First-principles data

Compound  Case  Functional  Remark  Result
reaction RhO(EtCp)* → RhO* + (EtCp)* on Rh(211)  -  harmonic transition-state theory on rev-vdW-DF2  this method missed its lab check on barriers; a bond is so stretched that an adsorbate may be little more than its pieces  log10 k_fwd (s⁻¹) at 200 °C 8.9; log10 k_fwd (s⁻¹) at 300 °C 9.6; log10 k_fwd (s⁻¹) at 400 °C 10.1
step from cyclo[CCCH2CH2CCCH2CH2]* and O* (initial state) to cyclo[CCCH2CH2CCCH2CH]* and OH* (final state) on the Ir(100) facet  -  harmonic transition-state theory on optB88-vdW//rev-vdW-DF2  the same calculation in rev-vdW-DF2 missed its lab check on barriers  log10 of the forward rate constant in s⁻¹ at 200 °C, per site at unit coverages 2.9; log10 of the forward rate constant in s⁻¹ at 300 °C, per site at unit coverages 4.7; log10 of the forward rate constant in s⁻¹ at 400 °C, per site at unit coverages 5.9; common logarithm of the rate constant of the back reaction in s⁻¹ per site, at 300 °C and unit coverages 3.5
the reaction Ti(C6H6)* → Ti* + C6H6* on Si/Ti-terminated C54-TiSi2(131) (axes a < b < c)  -  harmonic transition-state theory on rev-vdW-DF2  this method missed its lab check on barriers; a much lower path may exist; only an estimate, as no saddle converged  log10 k_fwd (s⁻¹) at 200 °C -4.6; log10 k_fwd (s⁻¹) at 300 °C -1.4; log10 k_fwd (s⁻¹) at 400 °C 0.8; common logarithm of the rate constant of the back reaction in s⁻¹ per site, at 300 °C and unit coverages 7.4
reaction AlH2(N(CH3)2)* → AlH2* + N(CH3)2* on Al/Cu-terminated θ-CuAl2(101)  -  harmonic transition-state theory on RPBE//rev-vdW-DF2  -  log10 k_fwd (s⁻¹) at 200 °C 7.2; log10 k_fwd (s⁻¹) at 300 °C 8.4; log10 k_fwd (s⁻¹) at 400 °C 9.1; common logarithm of the rate constant of the back reaction in s⁻¹ per site, at 300 °C and unit coverages 10.2; base-10 logarithm of the reactive sticking coefficient at 300 °C -0.9
reaction Ni(tmeda)* → Ni(CH3N(CH3)CH2CHN(CH3)CH3)* + H* on Al-terminated NiAl(100)  tmeda: tetramethylethylenediamine  harmonic transition-state theory on RPBE//rev-vdW-DF2  the barrier may be too low, as DFT didn't follow the whole path  log10 k_fwd (s⁻¹) at 200 °C 3.5; log10 k_fwd (s⁻¹) at 300 °C 5.3; log10 k_fwd (s⁻¹) at 400 °C 6.6; common logarithm of the rate constant of the back reaction in s⁻¹ per site, at 300 °C and unit coverages 1.4
NH3* → NH2* + H* on Ru(0001) with 1.9 nm⁻² of preadsorbed N,N'-dimethylacetamidinate  1.59 nm² cell, Me-amd: N,N'-dimethylacetamidinate  harmonic transition-state theory on optB88-vdW//rev-vdW-DF2  the same calculation in rev-vdW-DF2 missed its lab check on clean surfaces' barriers  log10 k_fwd (s⁻¹) at 200 °C 0.9; log10 k_fwd (s⁻¹) at 300 °C 2.8; log10 k_fwd (s⁻¹) at 400 °C 4.2; common logarithm of the rate constant of the back reaction in s⁻¹ per site, at 300 °C and unit coverages 0.7
loss of CH3 from adsorbed AlH(CH3)2, giving AlH(CH3)* and CH3*, on Al-terminated Al3Ta(110) already carrying 8.6 CH3 per nm²  1.4 nm² surface supercell  harmonic transition-state theory on optB88-vdW//rev-vdW-DF2  the same calculation in rev-vdW-DF2 missed its lab check on clean surfaces' barriers; an adsorbed state may be short-lived; the layer has a lower arrangement that the search missed; the surface itself rearranges; the layer rearranges into a higher form than its reference, and a lower one may exist; only an estimate, as no saddle converged; may be too fast, as any rise to the separated fragments isn't counted; a reactant or product has no intact minimum  log10 k_fwd (s⁻¹) at 200 °C 1.9; log10 k_fwd (s⁻¹) at 300 °C 3.2; log10 k_fwd (s⁻¹) at 400 °C 4.1
*CH3CH2OH → *CH2CH2OH + *H on Mo(110) predosed with chlorine to 8.9 atoms nm⁻²  1.12 nm² surface supercell  harmonic transition-state theory on rev-vdW-DF2  this method missed its lab check on clean surfaces' barriers; the layer rearranges into a higher form than its reference, and a lower one may exist  log10 k_fwd (s⁻¹) at 200 °C -6.1; log10 k_fwd (s⁻¹) at 300 °C -3.2; log10 k_fwd (s⁻¹) at 400 °C -1.1; common logarithm of the rate constant of the back reaction in s⁻¹ per site, at 300 °C and unit coverages 8.0; log10(s_r) at 300 °C, with s_r the reactive sticking coefficient without blocking by the layer -16.6